Calculated properties

diamond cubic Si in Fd-3m, Au on Si's site next to interstitial F, charge +1, spin 1/2, about Cs symmetry, nucleus: Si with 4 Si at 2.35 to 2.36 Å, 3.69 Å from the atom with the most spin, mean of 2 alike; PBEsol on HSE06 geometries; ∫(ρ↑ − ρ↓) dV over the atom's Voronoi cell 0.020 electrons